Computed values

amorphous SiO2 with 4.1 OH per nm², reaction O-H* + Mo(C6H6)2 → O-Mo(C6H6)(C6H6·H)*, 1.45 nm² cell, gas at 10 Pa by transition-state theory on optB88-vdW//r2SCAN+rVV10 (remark: r2SCAN+rVV10 missed its lab check on sticking probabilities; a lower path may exist; one patch of a glass that a learned potential made; the slab has a lower form) => Arrhenius activation energy at 250 °C, relative to the adsorbed state 0.64 eV, base-10 logarithm of the unimolecular rate constant from the adsorbed state in s⁻¹ at 250 °C 6.2, log10 of the backward rate constant (s⁻¹) at 250 °C 5.9
pristine am-InGaZnO4 surface, surface Ga atom (bonded to 3 O, and to N of the adsorbate; 1.0 Å below the adsorbate-free surface's top heavy atom) beside reacted Ta(NMe2)5 (split into C8H24N4Ta (on Ga and O) and C2H6N (on Ga)), coverage 0.86 per nm² by r2SCAN ΔSCF on r2SCAN+rVV10 geometries (remark: its lab check passed, but had no case like this; one small patch, and a learned potential made the glass; other products may be lower) => XPS chemical shift of Ga 2p3/2 from the substrate component 0.35 eV, Ga 2p3/2 XPS shift due to initial-state effects, measured from the substrate's own peak 0.27 eV, Ga 2p3/2 XPS shift due to final-state effects, measured from the substrate's own peak 0.08 eV